Q: What does r²SCAN+rVV10 give for the reaction Ge2H6(g) → Ge2H5* + H* (dissociative adsorption; Ge2H5 goes to the Sn atom and H to the Ge atom) at neighbouring atoms of two dimers in one row (bare Ge and bare Sn) on clean Ge(001)-2x1 (A = 2.56 nm² per surface cell) (remark: not checked against measurements)?
A: The energy of adsorption before reaction, with negative values for bound states is -0.59 eV and the ΔE_rxn from the separated reactants to the product is -1.44 eV.

Q: What does r²SCAN give for As at the Σ5 (210)[001] symmetric tilt grain boundary in bcc Mo (one solute atom per 0.89 nm²) (remark: only its sign was checked against measurements)?
A: The Rice-Wang change in cleavage work per impurity atom (negative when embrittling), impurity left in place on cleavage is -1.67 eV and the ΔW_sep (solute at its as-cleaved surface site) is -0.30 J m⁻².

Q: What does HSE give for Au_i in cubic lanthana (Ia-3, cubic) (each chemical potential set to the energy per atom of the pure element) (remark: a lower state may be missing; the guest may have taken a host atom's site; not checked against measurements)?
A: The energy of formation for net charge -1 with the electron chemical potential at the VBM is 6.75 eV.

Task: estimate the r²SCAN result for an O atom (bonded to 1 Ga and 3 Zn; 3.87 Å from the defect) at an O vacancy with one H 2.8 Å away (charge -1; as H on metal; the missing O was bonded to 1 Ga and 2 Zn; the metals nearest to the vacant site are Zn at 1.5 Å, Ga at 1.6 Å, Zn at 1.9 Å, Zn at 3.2 Å and Zn at 3.5 Å) in amorphous Ga-Zn-O with Ga:Zn = 1:5 (remark: such values missed their lab check; a learned potential made the glass; metals trap two of the electrons, and in HSE06 such forms are almost never as stable as charge +1).
Answer: ¹⁷O QCC (C_Q) 2.68 MHz and asymmetry parameter η of the electric field gradient tensor 0.82

Task: estimate the r²SCAN with semicore states result for a Ga atom (bonded to 4 O at 1.83 to 1.85 Å) in amorphous Ga-Zn oxide (Ga:Zn = 1:2) (defect-free, quenched sample 7) (remark: such values missed their lab check; a learned potential made the glass).
Answer: ⁷¹Ga QCC (C_Q) 5.2 MHz

Q: What does HSE give for a vacant O site with 2 N occupying 2 adjacent O sites, near the amorphous HfO2/amorphous In2O3 interface (2.4 angstroms inside the In2O3 (amorphous) from interface 1) (remark: one site in one model; the glass itself may hold the carrier; the defect moves or rebonds away from this site; an unsure charge correction; this method missed its lab check)?
A: The E(+6/+5) − EV, with EV of amorphous In2O3 is 1.47 eV.

Q: What does ωB97X-D3(BJ) give for the gas-phase reaction of AlH(CH3)2 with CH3C(O)OH giving AlH(CH3C(O)O)(CH3) and CH4?
A: The S(TS) − S(separated reactants) at 298 K and 1 bar on the singlet spin surface is -185.6 J/(mol K) and the ΔZPE‡ (singlet, relative to separated reactants) is -1.3 kJ mol⁻¹.

Q: What does PBEsol on HSE06 geometries give for an O vacancy (charge +2; 2.9 Å into the amorphous HfO2 from the SiO2/HfO2 interface nearest the channel's upper face; nearest its centre are O at 0.2 Å, Hf at 2.2 Å and Hf at 2.2 Å) in a stack of HfO2/SiO2/Si(110) (remark: atoms' shifts narrowly missed their lab check; one small model of the interface; atoms move off their sites; the defect has rebonded away from its first site)?
A: The initial-state contribution to the defect-induced O 1s binding-energy shift of an atom 0.2 Å from the defect's center is 0.90 eV, the defect-induced initial-state Hf 4f binding-energy shift for one atom 2.2 Å from the defect center (lower-valued of 2 site types at that distance) is 0.34 eV, the change in Hf 4f binding energy on introducing the defect (initial-state model, single atom, higher in value of 2 kinds of site 2.2 Å from the defect centre) is 0.62 eV, the defect-induced initial-state Hf 4f binding-energy shift for one atom 2.3 Å from the defect center (lower-valued of 2 site types at that distance) is 0.07 eV, the change in Hf 4f binding energy on introducing the defect (initial-state model, single atom, higher in value of 2 kinds of site 2.3 Å from the defect centre) is 0.21 eV and the defect-induced initial-state O 1s binding-energy shift for one atom 2.6 Å from the defect center (lower-valued of 2 site types at that distance) is 0.25 eV.

Q: What does r²SCAN on HSE06 geometries give for Sc_Si–Cl_C in 4H-silicon carbide (4H polytype, charge -1, spin 1/2, on the hexagonal site of C and the quasi-cubic site of Si, about C1 symmetry, nucleus: Sc with 3 C at 2.06 to 2.14 Å and 1 Cl at 2.33 Å, part of the defect, 3.7 Å from the atom with the most spin)?
A: The Voronoi spin population of the atom is 0.008 electrons.

Task: estimate the HSE06-D3(BJ)//r²SCAN+rVV10 result for the etch step (*Ge)Ge(OH)3 + HF(g) → *GeH + GeF(OH)3(g) (HF breaking the last Ge-Ge back bond; once the site has reacted with 2 H2O) on germanium (100) surface in the 2×1 reconstruction with one hydrogen atom at each end of every dimer (simulation cell of 1.28 nm²) (remark: r2SCAN+rVV10 missed its lab check on barriers; may include the relief of strain in an etched pit).
Answer: transition-state energy relative to the adsorbed products 1.88 eV

Q: What does transition-state theory with Eckart tunneling on ωB97M-V//ωB97X-D3(BJ) give for the gas-phase oxidative addition Cu(hfac) + N2H4 → Cu(hfac)(NH2)2 (hfac: hexafluoroacetylacetonate) (remark: this method missed its lab check on rates; spin-contaminated; may be far slower at low pressure; the pair may be trapped as a complex)?
A: The log₁₀ reaction probability per collision (100 °C, high-pressure limit) is -10.2, the log₁₀ reaction probability per collision (200 °C, high-pressure limit) is -9.2, the log₁₀ reaction probability per collision (300 °C, high-pressure limit) is -8.5 and the log₁₀ reaction probability per collision (400 °C, high-pressure limit) is -8.0.

Q: What does r²SCAN+rVV10 on rescaled rev-vdW-DF2 geometries give for Al substituting for one N atom 2.1 Å below the (100) surface of TiN (remark: the same calculation in rev-vdW-DF2 missed its lab check on pure metals; metastable, as a structure with a displaced host atom lies over 1 eV lower; reference state: run without spin, though it may be magnetic)?
A: The energy of the impurity at this site relative to the same kind of site 4.3 Å deep (negative means more stable here) is -0.53 eV.

Task: estimate the r²SCAN result for Zn-site-doped ZnO (P63mc, [Bi]/([Bi]+[Zn]) = 2.78%, N_Bi = 1.2×10²¹ cm⁻³) (periodically doped with neutral impurities, r2SCAN cell parameters from before doping, excluding SOC) (remark: the same calculation in HSE06 missed its lab check).
Answer: optical effective mass along the c axis (undoped host, rigid bands, same electron concentration) 0.457 mₑ and free-carrier optical mass for light polarized perpendicular to c (rigid-band host, equal electron concentration) 0.477 mₑ

Q: What does DFT-LDA give for ZrO2 (polar orthorhombic, No. 29) doped with Mg and Mo on 3.12% and 3.12% of the cation sites respectively (fully relaxed, one Zr30MgMoO64 SQS, uniform switching through the tetragonal P4_2/nmc structure) (remark: not checked against measurements)?
A: The ferroelectric switching barrier is 29.4 meV per formula unit, the energy offset of the reversed-polarization state from the starting state, without dopant migration is -0.8 meV per formula unit and the Ps = ΔP/2 along the c axis is 56.0 μC/cm².

Q: What does PBEsol on rescaled r²SCAN geometries give for a free-standing 2.91 nm thick (10-10) film of trigonal Cu2Al3 (P-3m1, trigonal) (thickness 25 atomic layers, two Al-terminated surfaces, T = 300 K, I ∥ [0001]) (remark: not checked against measurements)?
A: The width-normalised Sharvin conductance GSh/W is 14.0 G₀/nm, the ballistic conductance per unit area is 0.372 ×10¹⁵ S/m², the conductance per unit cross section relative to bulk in the ballistic limit is 0.650 and the conductivity ratio σ/σ_bulk assuming equal, constant relaxation times is 0.412.

Q: What does r²SCAN+rVV10 give for the reaction ZrCp(NMe2)3 → Zr(C5H5)(NMe2)2* + NMe2* (dissociative adsorption) on clean α-quartz SiO2(0001) terminated with Si–O–Si bridges (in-plane supercell area of 1.44 nm²) (remark: this method missed its lab check on barriers; may be largely strain; the saddle may be that of another motion)?
A: The transition-state energy above the adsorbed reactants is 2.96 eV, the ETS relative to the separated reactants is 2.29 eV and the overall energy barrier (largest rise from any state to a subsequent one) is 2.96 eV.

Q: What does HSE give for Fe_Ga–As_N in wurtzite gallium(III) nitride (charge +2, spin 5/2, about Cs symmetry, nucleus: Fe with 3 N at 1.91 Å and 1 As at 2.32 Å, part of the defect and with the most spin) (remark: a state with opposed spins is lower; not HSE06's ground state)?
A: The Voronoi spin population of the atom is 3.671 electrons, the local s-channel spin population (PAW-sphere projection) is 0.023 electrons, the site-projected net spin of p character (PAW sphere) is 0.065 electrons and the integrated d spin density inside the atomic PAW sphere is 3.519 electrons.

Task: estimate the r²SCAN on r²SCAN+rVV10 geometries result for a surface Si atom (bonded to Cl, Si and 2 Ge, and to N of the adsorbate; 1.7 Å below the adsorbate-free surface's top heavy atom) beside intact adsorbed Hf(NMe2)4 on Si0.5Ge0.5(100)-(2×1), with one Cl on each dimer atom (coverage 0.82 per nm²) (remark: one random arrangement of the alloy; at best metastable, as a reacted form is lower).
Answer: net Bader charge of the silicon atom in the ground state 1.19 e

Task: estimate the r²SCAN result for W occupying an interfacial Si site in the coincidence-matched Si-terminated CoSi2(111)/Ta-terminated WC-type TaN(0001) heterostructure (substituting for Si 2.4 Å from the interface plane, one solute atom per 0.86 nm², matched at 7:12 surface cells, rotated by 10.9°, TaN strained by -2.2% and -2.2%) (remark: not checked against measurements; an idealized interface, with no sites tried inside the TaN; may depend strongly on the coverage).
Answer: impurity segregation energy with respect to a substitutional lattice site in bulk CoSi2 (negative if bound) -0.13 eV

Q: What does r²SCAN+rVV10//rev-vdW-DF2 give for RuO4 on CO-precovered Ru(10-15) (8.9 CO/nm²) (in-plane cell area 1.35 nm²) (remark: the same calculation in rev-vdW-DF2 missed its lab check on clean surfaces; the layer rearranges into a higher form than its reference, and a lower one may exist; it may split as it lands; the search may have missed a lower arrangement of the layer)?
A: The coverage-induced change in adsorption energy from the clean surface (positive if weaker) is 2.25 eV.

Q: What does BEEF-vdW on rev-vdW-DF2 geometries give for an ordered monolayer of the amine C4H11N (R-NH2 → RNH2*, R = butyl) on bare Al(111) (4.15 molecules per nm², 2 per cell) (remark: not checked against measurements; a thicker slab binds a little more weakly)?
A: The reaction energy per molecule relative to the uncoated surface and gas-phase molecules (negative = favorable) is -0.67 eV.

Task: estimate the r²SCAN result for Sn_Mg in cubic magnesia (MgO) (Fm-3m, cubic) (spin state with total moment 0 μB for defect charge +2 and 1 μB for defect charge +1) (remark: one charge is never the lowest (negative U); from an extrapolated curve; such values missed their lab check).
Answer: Franck–Condon shift dFC in charge state +1, from the geometry of charge state +2 1.45 eV and Huang–Rhys factor in charge state +1, starting from the geometry of charge state +2 19

Q: What does a mean-field microkinetic model on rev-vdW-DF2 (worse than guessing on published processes) give for thermal ALD of MoSi2 on Si-terminated hexagonal MoSi2(10-11) from Mo(N(CH3)2)4, then SiH3Cl (doses: 10 Pa for 2 s then 100 Pa for 10 s, with 5 s purges) (remark: this model missed its lab check; growth from the precursor alone may be false; the model has no sink for the precursor's carbon, so any that stays limits growth; saturation is unsure, as dense layers rebuild the surface; unlimited, CVD-like growth from an endless supply of gas, off the film's composition, with solid MoC favoured)?
A: The net Mo GPC at 100 °C is 8.0 atoms/nm² and the net Si GPC at 100 °C is 0.00 atoms/nm².

Q: What does ωB97M-V/C-PCM//B3LYP-D4 give for aqueous-phase scission of the silicon–oxygen bond in Si(OH)2F-OSi(OH)3 (a molecular model for SiO2) by the HF2⁻ ion (4 additional explicit water molecules, 1 M etchant, associative mechanism) (remark: this method missed its lab check; the vibrations don't confirm a saddle)?
A: The free energy of activation ΔG_act (25 °C, max. rise from reactants or any prior minimum) is 28.6 kJ mol⁻¹ and the log10 of the Eyring rate constant per bond (s⁻¹) at 25 °C and 1 M etchant is 7.8.

Task: estimate the HSE result for Fe_Zr in HZO (HfZrO4) (P-1, triclinic) (chemically ordered alloy) (remark: less sure for a partly filled d or f shell; the host's gap may be too narrow; this method missed its lab check).
Answer: ε(1−/2−) − Ev 3.47 eV and Ec − ε(1−/2−) 1.97 eV

Task: estimate the r²SCAN result for wurtzite AlN with 12.5% Be and 12.5% Ge on the cation sublattice (fully relaxed, one Al36Be6Ge6N48 SQS, uniform switching through the layered hexagonal (P6_3/mmc) structure) (remark: not checked against measurements).
Answer: ferroelectric switching barrier 299.9 meV per formula unit, energy offset of the reversed-polarization state from the starting state, without dopant migration -0.9 meV per formula unit and Ps = ΔP/2 along the c axis 138.4 μC/cm²

Task: estimate the LC-ωPBE-D3(BJ)/SMD//B3LYP-D4 result for the aqueous cleavage of the Si-N bond of Si(NHSiH3)2F-NHSiH3 (a cluster model of silicon nitride) by acetic acid (3 further explicit waters, etchant at 1 mol/L, associative path) (remark: this method missed its lab check; the change with temperature is unreliable; ωB97M-V's Si-N barriers are far below those from measured etch rates).
Answer: log10 of the Eyring rate constant per bond (s⁻¹) at 80 °C and 1 M etchant 3.0

Q: What does PBEsol ΔSCF on HSE06 geometries give for an O atom (bonded to 1 Zn at 1.98 Å, 1 Hf at 2.01 Å and 1 In at 2.11 Å; 6.5 Å from the defect's centre; 0.7 Å into the amorphous In3GaZn2O8 from the interface) at an O vacancy with added 2 H (charge +4; 0.3 Å into the amorphous In3GaZn2O8 from the interface) in a stack of bilayer of a-HfO2 on top of a-In3GaZn2O8 (remark: atoms' shifts narrowly missed their lab check; one small model of the interface; includes a wider rearrangement of the stack; the passivant doesn't stay bonded at the defect)?
A: The ΔBE(O 1s) vs. the interior mean of defect-free amorphous In3GaZn2O8 is 0.34 eV, the ΔE_init(O 1s) relative to the mean binding energy inside defect-free a-In3GaZn2O8 is 0.37 eV and the total minus initial-state O 1s BE shift, both measured from the mean line inside the amorphous In3GaZn2O8 with the defect absent is -0.03 eV.

Task: estimate the transition-state theory on PBEsol with r²SCAN+rVV10's prefactor result for Zn_1 on clean InP(110) (remark: the same calculation in r2SCAN+rVV10 missed its lab check on barriers; the adatom is metastable, as it's lower once it enters or rearranges the surface).
Answer: surface-diffusion hop rate per path, second-lowest-barrier direction, 25 °C 1.4 s⁻¹, surface-diffusion hop rate per path, second-lowest-barrier direction, 100 °C 700 s⁻¹, surface-diffusion hop rate per path, second-lowest-barrier direction, 250 °C 860000 s⁻¹ and surface-diffusion hop rate per path, second-lowest-barrier direction, 400 °C 4.4e+07 s⁻¹

Q: What does spin-polarized r²SCAN+rVV10 on geometries relaxed without spin give for a shorted capacitor of wurtzite Al0.67Sc0.33N (0001) between Mo(110) electrodes (8 cation planes thick, ordered alloy with zigzag chains of the rarer cation, bcc Mo strained to fit the film, single domain, with Ti in place of the metal of the electrode's first plane at its top interface, at the bottom electrode) (remark: the same calculation in r2SCAN+rVV10 missed its lab check; an interface reacted; includes any change in the interface's bonding)?
A: The ΔΦB for electrons (P away from electrode − P toward electrode) is -0.42 eV.

Task: estimate the r²SCAN+rVV10 result for one N2 molecule in TiSi2O6 (amorphous) (at one cell's bottleneck, in a ring of 2 Ti, 4 Si and 6 O atoms, centred 1.89 Å from the nearest atom of the undisturbed glass, closest contact N to O 2.52 Å) (remark: not checked against measurements; a learned potential made the glass).
Answer: permeation activation energy EP (maximum along the most favorable pathway through the glass, measured from the free gas) 1.03 eV, diffusion barrier (highest point on the lowest-barrier path through the glass, relative to the lowest-energy site) 1.32 eV and permeation-barrier zero-point correction ΔE_ZPE 0.06 eV

Task: estimate the HSE06 ΔSCF on r²SCAN geometries result for a Zn atom (neighbours O at 1.94, 1.97 and 2.05 Å; H at 1.62 Å; nearest metal Ga at 3.10 Å; 1.62 Å from the defect) at an O vacancy with one H 3.6 Å away (charge -1; as H on metal; the missing O was bonded to 4 Zn; the metals nearest to the vacant site are Zn at 1.6 Å, In at 1.6 Å, Zn at 1.9 Å, Zn at 3.3 Å and Zn at 3.5 Å) in amorphous In-Ga-Zn-O (In:Ga:Zn = 1:3:6) (remark: not checked against measurements; a learned potential made the glass; metals trap two of the electrons, and in HSE06 such forms are almost never as stable as charge +1; without the cell's charged background, about 0.2 eV higher per unit of positive charge).
Answer: Zn 2p core-level shift (CLS) from the mean Zn binding energy in the pristine film -0.17 eV